Simulation summary

[HSE06] sinoite (Si₂N₂O), nitrogen vacancy (VN) (remark: v_N can rearrange into a lower defect): net magnetic moment of the defect with charge +1 = 0 μB, net magnetic moment of the defect with charge -1 = 0 μB, net magnetic moment of the defect with charge -2 = 1 μB
[r2SCAN] diamond cubic Si in Fd3̄m, germanium at a substitutional site neighboring sulfur at a substitutional site (GeSi–SSi): trap level E_t − E_v (2+/+) = 0.22 eV, trap level E_t − E_v (+/0) = 0.62 eV
[r2SCAN] (001)-oriented tetragonal CoGa₅ surface in I4/mcm, terminated by half a layer of Ga over 2 Ga: work function Φ = 4.32 eV
[HSE06] zinc-blende GaP in F-43m, Zn on Ga's site: net magnetic moment of the defect with charge -1 = 0 μB
[r2SCAN with HSE06 band edges] tetragonal ordered BaZr₀.₇₅Ti₀.₂₅O₃ in I4mm, zirconium vacancy (VZr), site 2a at 0 0 0.25, in the growth that favours it most (remark: By its imaginary polar vibration the perfect crystal would distort at 0 K, and these numbers are for the undistorted form): ΔH_f (E_F = E_VBM + E_g/2) = 2.30 eV
[r2SCAN with HSE06 band edges] CaSnO3 in Pnma, interstitial Ca, in the growth that favours it most (remark: further charges may be stable): ΔE_f(q = +2) with the Fermi energy at the VBM = -1.02 eV
[r2SCAN with HSE06 band edges] tetragonal ordered Cd₀.₅Zn₀.₅GeP₂ in I4̄, carbon-for-phosphorus substitution (CP), in the growth that favours it most: ΔH_f (E_F = E_VBM + E_g/2) = 2.13 eV
[r2SCAN with HSE06 band edges] tetragonal SrGaAlS₄ in P4/nbm, nitrogen-for-sulfur substitution (NS) (remark: further charges may be stable): 0–0 transition energy for electron capture starting from charge state 0 = 2.32 eV, Franck–Condon shift for electron capture at charge 0 = 1.04 eV, average phonon energy for electron capture in charge state 0 = 33 meV, lower bound on the Huang–Rhys factor S for electron capture in charge state 0 = 31.7, classical CC-diagram barrier to nonradiative electron trapping by a defect of charge 0 = 0.40 eV, peak emission energy E_em for electron capture at charge 0 (if radiative) = 1.28 eV
[r2SCAN] Ruddlesden-Popper K₃Zn₂F₇, electron self-trapping (remark: no self-trapped carrier was found): self-trapping energy = 0.00 eV
[r2SCAN+U] SrV3O7 in Pmmn, (101) surface, ending in O (out of VO) over 2 O, Sr, V (out of VO) and 2 O: energy of occupied surface states above the valence band maximum = 0.29 eV, offset of the empty surface band minimum below the bulk CBM = 0.16 eV, isotropic surface stress f (tensile positive) = 0.4 N/m
[r2SCAN+rVV10 with HSE06 band edges] Cd4Te3S in Pmm2, Li on Cd's site, site 1b at 0 0.5 0.06, in the growth that favours it most: ΔE_f(q = 0) with the Fermi energy at the VBM = 0.91 eV, ΔE_f(q = -1) with the Fermi energy at the VBM = 0.95 eV
[r2SCAN with HSE06 band edges] Ba3P6O6N8 in P-3, C on O's site (remark: further charges may be stable): full width at half maximum of the emission band at 300 K for electron capture at charge 0 = 0.65 eV
[r2SCAN] hexagonal LaNiIn in P6̄2m, neutral lanthanum vacancy (VLa), La-rich: E_f = 3.30 eV
[r2SCAN with HSE06 band edges] monoclinic Zn₃SeS₂ in Cc, sulfur-on-zinc antisite defect (SZn), site 4a at 0.02 0.41 0.01, in the growth that favours it most: ΔE_f(q = +2) with the Fermi energy at the VBM = 2.01 eV, ΔE_f(q = +1) with the Fermi energy at the VBM = 2.10 eV, ΔE_f(q = 0) with the Fermi energy at the VBM = 2.78 eV, ΔE_f(q = -1) with the Fermi energy at the VBM = 4.53 eV, ΔE_f(q = -2) with the Fermi energy at the VBM = 6.54 eV
[r2SCAN+U] tetragonal MgMn₂O₄ in I4₁/amd, neutral oxygen vacancy (VO), O-rich: Δμ_tot = 0.0 μB
[r2SCAN+U+rVV10] monoclinic CuMnCl₄ in P2/m: μ_Cu = -0.56 μB, μ_Mn = 4.40 μB
[r2SCAN] bixbyite Sc₂O₃ in Ia3̄, migration of the tantalum interstitial, q = +2, unpaired electrons: 3 (remark: If the spin changes on the way, to 1 unpaired electrons, the barrier in r2SCAN could be as low as 2.02 eV; If the spin changes on the way, to 1 unpaired electrons, the barrier in HSE06 could be as low as 2.12 eV): migration energy (E_m) for three-dimensional transport = 2.18 eV
[r2SCAN+U] (001)-oriented double perovskite Ca₂FeSbO₆ surface, terminated by Ca₂O₂ over 2 O, from the bulk band edges: ionisation energy = 4.42 eV
[PBE0] alpha-Al₂O₃ in R3̄c, fluorine-for-oxygen substitution neighboring an aluminum vacancy (FO–VAl) (remark: the host may rearrange around F_O–v_Al(+2); the host may rearrange around v_Al(+1); v_Al can rearrange into a lower defect): binding energy E_b (energy cost of separating the pair) for F(O)⁺ + V(Al)⁺ → (F(O)–V(Al))²⁺ = 0.78 eV
[HSE06] InGaZnO4 in P2/m, Hf on In's site next to a vacancy of Ga, an ordered alloy (remark: Hf_In–v_Ga can rearrange into a lower defect; v_Ga(-2) can rearrange into a lower defect; v_Ga can rearrange into a lower defect): binding energy E_b (energy cost of separating the pair) for Hf(In)⁺ + V(Ga)²⁻ → (Hf(In)–V(Ga))⁻ = 0.90 eV
[HSE06] (112̄)-oriented monoclinic BaPt(PO₄)₂ surface in C2/m, terminated by O over O and O, from the bulk band edges: ionisation energy = 8.00 eV
[r2SCAN with HSE06 band edges] orthorhombic Ca₅Ga₆O₁₄ in Cmc2₁, hydrogen at an interstitial site (Hᵢ), in the growth that favours it most: ΔH_f (E_F = E_VBM + E_g/2) = 0.00 eV
[r2SCAN+rVV10] příbramite (CuSbSe2) in Pnma, (100) surface, ending in 2 Se over Sb, from the bulk band edges: ionisation energy = 5.06 eV; vs experiment: CuSbSe2 (Pnma): ionisation energy 4.88 eV (hydrazine solution-processed film)
[r2SCAN] hexagonal VSe in P6₃/mmc: magnetization M = 0.00 μ_B/atom
[r2SCAN with HSE06 band edges] cubic Ag2O in Pn-3m, Ag vacancy, in equilibrium with the phases into which the crystal would decompose (remark: further charges may be stable): ΔE_f(q = -1) with the Fermi energy at the VBM = 1.62 eV
[HSE06] wurtzite AlN in P63mc, Mg on Al's site next to a vacancy of Al (remark: Mg_Al–v_Al(-4) may not be converged; Mg_Al–v_Al can rearrange into a lower defect): trap level E_t − E_v (3−/4−) = 3.39 eV, trap depth E_c − E_t (3−/4−) = 2.21 eV
[r2SCAN on a learned potential's paths] rhombohedral Sc₆WO₁₂ in R3̄, migration of the scandium vacancy, ion charge: 3, path: the easiest: migration barrier = 2.28 eV
[HSE06] (101̄0)-oriented trigonal BaCu₂GeS₄ surface in P3₁21, terminated by half a layer of S over Ge, from the bulk band edges: ionisation energy = 5.32 eV
[r2SCAN] orthorhombic Ca₃AlP₃ in Pnma, hole trapped by its own lattice distortion (remark: no self-trapped carrier was found): self-trapping energy = 0.00 eV
[r2SCAN with HSE06 band edges] ScAlCO in P63mc, Mg on Sc's site: unpaired electron number in the q = 0 state = 1, unpaired electron number in the q = -1 state = 0.00
[r2SCAN] Mn₃Ag₀.₂₅Cu₀.₇₅N in Pm3̄m, disordered solid solution: volume per atom = 12.4 Å³ per atom
[r2SCAN] (001)-oriented orthorhombic perovskite CaIrO₃ surface, terminated by 2 O over O: isotropic surface stress f (tensile positive) = 1.8 N/m